amorphous indium gallium zinc oxide with an atomic ratio of In:Ga:Zn = 5:1:6, In atom (bonded to 5 O; 3.20 Å from the defect) at interstitial H (charge -1; as a hydroxyl; nearest metals Zn at 2.3 Å, Zn at 2.4 Å, Zn at 2.5 Å, In at 2.5 Å and Zn at 2.8 Å) | r2SCAN meta-GGA (remark: such values missed their lab check, which had only other elements; a learned potential made the glass; it may ionize in a larger cell; metals trap two of the electrons, and in HSE06 such forms are almost never as stable as charge +1) | quadrupole coupling C_Q of ¹¹⁵In: 206 MHz | field-gradient asymmetry η: 0.53
amorphous indium gallium zinc oxide with an atomic ratio of In:Ga:Zn = 2:1:2, In atom (bonded to 4 O; 3.74 Å from the defect) at an O vacancy with one H 2.2 Å away (charge -1; as H on metal; the missing O was bonded to 1 In and 3 Zn; the metals nearest to the vacant site are Zn at 1.5 Å, In at 1.9 Å, Zn at 2.4 Å, Zn at 2.5 Å and Zn at 3.7 Å) | HSE06 on r2SCAN geometries (remark: such values missed their lab check, which had only other elements; a learned potential made the glass; metals trap two of the electrons, and in HSE06 such forms are almost never as stable as charge +1) | quadrupole coupling C_Q of ¹¹⁵In: 282 MHz
a-In-Ga-O (cation ratio In:Ga = 3:1), In atom (bonded to 7 O; to 6 O without the defect; 3.99 Å from the defect) at interstitial H (charge -1; as H on metal; nearest metals In at 1.8 Å, In at 1.9 Å, In at 2.9 Å, In at 3.2 Å and In at 3.3 Å) | r2SCAN meta-GGA (remark: such values missed their lab check, which had only other elements; a learned potential made the glass; usually not the lowest form at this charge) | quadrupole coupling C_Q of ¹¹⁵In: -172 MHz | field-gradient asymmetry η: 0.46
amorphous In-Zn oxide (In:Zn = 5:1), In atom (bonded to 6 O; 3.23 Å from the defect) at an O vacancy holding two H (charge +2; as one H on metal and a hydroxyl; the missing O was bonded to 3 In; nearest metals In at 2.0 Å, In at 2.1 Å, In at 2.3 Å, Zn at 3.4 Å and In at 3.6 Å) | r2SCAN meta-GGA (remark: such values missed their lab check, which had only other elements; a learned potential made the glass) | quadrupole coupling C_Q of ¹¹⁵In: 103 MHz | field-gradient asymmetry η: 0.61
amorphous In-Ga-Zn oxide (In:Ga:Zn = 4:1:1), In atom (bonded to 6 O at 2.10 to 2.40 Å), defect-free, quenched sample 5 | r2SCAN meta-GGA (remark: such values missed their lab check, which had only other elements; a learned potential made the glass) | quadrupole coupling C_Q of ¹¹⁵In: -114 MHz | field-gradient asymmetry η: 0.64
amorphous In-Ga-Zn oxide (In:Ga:Zn = 2:1:1), In atom (neighbours O at 2.15, 2.15, 2.18, 2.25 and 2.39 Å; H at 1.84 Å; nearest metal Zn at 3.22 Å; 1.84 Å from the defect) at interstitial H (charge -1; as H on metal; nearest metals In at 1.8 Å, Ga at 1.9 Å, Ga at 2.7 Å, Ga at 3.2 Å and In at 3.2 Å) | LAK on r2SCAN geometries (remark: such values missed their lab check, which had only other elements; a learned potential made the glass; the structure isn't a minimum in HSE06; usually not the lowest form at this charge; includes a lasting rearrangement of the glass) | quadrupole coupling C_Q of ¹¹⁵In: -124 MHz | field-gradient asymmetry η: 0.49
amorphous indium gallium zinc oxide with an atomic ratio of In:Ga:Zn = 3:2:1, In atom (bonded to 6 O; 3.12 Å from the defect) at an O vacancy holding one H (charge +1; as H on metal; the missing O was bonded to 2 In, 1 Ga and 1 Zn; nearest metals Ga at 1.9 Å, Zn at 2.1 Å, In at 2.3 Å, In at 2.7 Å and In at 3.2 Å) | HSE06 on r2SCAN geometries (remark: such values missed their lab check, which had only other elements; a learned potential made the glass; the sign means little, as η is near 1) | quadrupole coupling C_Q of ¹¹⁵In: 289 MHz
a-In-Ga-O (cation ratio In:Ga = 1:2), In atom (bonded to 6 O; 3.91 Å from the defect) at an O vacancy holding one H (charge +1; as H on metal; the missing O was bonded to 2 In and 1 Ga; nearest metals Ga at 1.9 Å, In at 2.7 Å, Ga at 3.0 Å, Ga at 3.2 Å and In at 3.2 Å) | LAK on r2SCAN geometries (remark: such values missed their lab check, which had only other elements; a learned potential made the glass) | quadrupole coupling C_Q of ¹¹⁵In: -180 MHz
amorphous indium gallium zinc oxide with an atomic ratio of In:Ga:Zn = 5:1:3, In atom (bonded to 6 O; 3.32 Å from the defect) at interstitial H (charge -1; as H on metal; nearest metals Zn at 1.7 Å, In at 1.9 Å, Zn at 2.6 Å, In at 3.2 Å and In at 3.3 Å) | HSE06 on r2SCAN geometries (remark: such values missed their lab check, which had only other elements; a learned potential made the glass; usually not the lowest form at this charge; includes a lasting rearrangement of the glass) | quadrupole coupling C_Q of ¹¹⁵In: -152 MHz
amorphous indium gallium zinc oxide with an atomic ratio of In:Ga:Zn = 2:1:3, In atom (bonded to 5 O; 2.60 Å from the defect) at two interstitial H from a split H2 (charge 0; as one H on metal and a hydroxyl; the metals nearest to either H are Zn at 1.7 Å, Zn at 1.8 Å, Zn at 2.2 Å, In at 2.6 Å and In at 2.8 Å) | HSE06 on r2SCAN geometries (remark: such values missed their lab check, which had only other elements; a learned potential made the glass; the sign means little, as η is near 1) | quadrupole coupling C_Q of ¹¹⁵In: -209 MHz
a-In-Ga-O (cation ratio In:Ga = 1:1), In atom (bonded to 6 O at 2.10 to 2.27 Å), no defects, quench #6 | r2SCAN meta-GGA (remark: such values missed their lab check, which had only other elements; a learned potential made the glass) | quadrupole coupling C_Q of ¹¹⁵In: 153 MHz | field-gradient asymmetry η: 0.12
amorphous In-Ga oxide (In:Ga = 2:1), In atom (bonded to 6 O at 2.13 to 2.32 Å), defect-free, quenched sample 5 | HSE06 on r2SCAN geometries (remark: such values missed their lab check, which had only other elements; a learned potential made the glass) | quadrupole coupling C_Q of ¹¹⁵In: 281 MHz